Computed values

V₇Al in #65, neutral Va_Al center, Al-rich limit, 32-atom supercell by GAM (remark: doubtful: it includes the strain energy of another functional's geometry) → formation energy E_f 4.04 eV
InBiTe₂ in #160 by DFT-PBEsol (remark: without LO-TO splitting) → highest optical phonon frequency at Γ 117 1/cm
Mo₁₂PtSi₃ in #47, neutral Vac_Mo center (site 4 of 5), 32-site supercell, all Δμ = 0 relative to the elemental phases by DFT-PBEsol → formation energy E_f 2.75 eV
ZnC₄H₂O₄ in #15 by BEEF-vdW → computed widest band gap in the vicinity of the Fermi level 3.202 eV, computed occupied-unoccupied gap 3.202 eV
Ta₃C₂(10-11) in #167, t_film = 9.0 Å by DFT-r2SCAN → surface energy γ 3.39 J m⁻²
cubic pyrochlore calcium pyrotantalate, Bi_Ca center, substituted fraction x = 1/8 by r2SCAN+D3(BJ)-ATM → substitution energy E_sub 6.29 eV
yttrium orthovanadate in #63, Ca_Y center, with 12.5% calcium by DFT-r2SCAN → a-axis length 5.765 Å, b 8.667 Å, c lattice constant 7.204 Å, average distance from the dopant site to its 6 nearest neighbors 2.359 Å, lattice volume change on a per-atom basis 0.582 %
Y₅Ru₂Ga in #69, Ge_Ga center, substituted fraction x = 1/4 by PET-MAD-S 1.6 (machine-learned potential) → substitution energy E_sub -0.63 eV
CrN2 in P-6m2 by DFT-r2SCAN → a-axis length 2.707 Å, c lattice constant 3.678 Å
Li₃MnPt₄Sn₄ in #215 by DFT-r2SCAN (remark: not the ground state) → DOS near E_F (about ±0.4 eV) 0.473 states/eV per atom, degree of spin polarisation around E_F -7.99 %, polycrystalline shear modulus in the Voigt-Reuss-Hill approximation 21.47 GPa, Young's modulus E in the Hill approximation 59.78 GPa, largest local magnetic moment (spin contribution) 4.159 Bohr magnetons, E_mix (ref. LiPtSn and MnPtSn, both F-43m) 0.943 meV/atom
V₄Co₃Os in #229 by DFT (LDA) → shear sound speed (polycrystalline) 2.646 km s⁻¹, Θ_D (elastic) 390.2 K
Li₃BaNb₄O₁₂ in #204 by DFT-r2SCAN → a-axis length 7.721 Å
SrSbAsO₆(11-20) in #149, t_film = 10.2 Å by r2SCAN+rVV10 → E_vac − E_CBM 4.48 eV
Mg₇Pt₂Au₂ in #44 by DFT-HSE06 → DOS near E_F (about ±0.4 eV) 0.273 states/eV per atom
CoNi₄(110) in #87, t_film = 3.9 Å by TM → work function 4.38 eV
HfZr₂SnO₈ in #111 by DFT-PBEsol → average ε_∞ 5.378, long-wavelength refractive index n_∞ averaged over polarisation directions 2.319, signed birefringence (n_ε − n_ω) -0.005
double perovskite Ba₂CdWO₆ by DFT-PBEsol → computed widest band gap in the vicinity of the Fermi level 3.049 eV, computed occupied-unoccupied gap 3.049 eV
Tl2ZnSnSe4 in I-42m, (100) surface, 12.0 Å film by DFT-HSE06 → E_vac − E_CBM 4.85 eV
La₅RuTe₄(001) in #87, t_film = 12.8 Å by vdW-DF3-opt2 (remark: doubtful: it includes the strain energy of another functional's geometry) → surface energy γ 0.57 J m⁻²
CrAl₈(001) in #139, t_film = 7.8 Å by DFT-r2SCAN → magnetization M 0.40 μB per atom
BeCu₂Cl₄ in #121, neutral Vac_Be center, 35-site supercell, all Δμ = 0 relative to the elemental phases by DFT-r2SCAN → formation energy E_f 3.03 eV
BaGe7P12 in R-3, Sn substituting for Ge (6-fold site), 1 in 14 by DFT-PBEsol → substitution energy E_sub -0.16 eV
B₂PAs(110) in #122, t_film = 6.6 Å by TASK → E_vac − E_CBM 4.58 eV
HfZr₇Au₈In₄ in #38 by DFT-r2SCAN → shear sound speed (polycrystalline) 2.270 km s⁻¹, Θ_D (elastic) 277.2 K
LaFe₃B₄O₁₂ in #155, S_O center (site 3 of 3), with 4.17% sulfur by DFT-r2SCAN (remark: not the ground state) → net spin magnetization integrated over the cell 30 Bohr magnetons, largest local magnetic moment (spin contribution) 4.092 Bohr magnetons
ZrPtAl in #190, Au_Pt center (next to 6 Al and 3 Zr), substituted fraction x = 1/12 by DFT-r2SCAN → a-axis length 7.088 Å, c lattice constant 7.360 Å, average distance from the dopant site to its 9 nearest neighbors 2.721 Å, lattice volume change on a per-atom basis 0.318 %
LaIrAl₃, slab model of the (100) surface, thickness ≈ 9 Å, Ga substituted for the outermost Al by rMS-RPBEl (remark: doubtful) → DOS near E_F (about ±0.2 eV) 0.594 states/eV per atom
ScNiAl₄ in #11, Hg_Al center (4-fold site), substituted fraction x = 1/16 by DFT-HSE06 → substitution energy E_sub 1.07 eV
Ge₈Sn₄SeSTe₁₀ in #8 by HISS (remark: doubtful: the cells may differ in a second way, such as a distortion that only some of them made, so their differences needn't come from the stated change) → m_e* 0.15 m₀
Hf₂VN₃ in #164, neutral Va_V center, 24 atoms/cell by DFT-r2SCAN (remark: doubtful) → mean radial displacement of the defect's first coordination shell (positive outward) 0.088 Å, largest host-atom relaxation distance 0.096 Å
TaFeRhZn in F-43m, (110) surface, 6.4 Å film by DFT-PBEsol (remark: doubtful) → work function 4.76 eV
4H-tin(IV) sulfide, Mn_Sn center, substituted fraction x = 1/18 by rVV10 → substitution energy E_sub -0.24 eV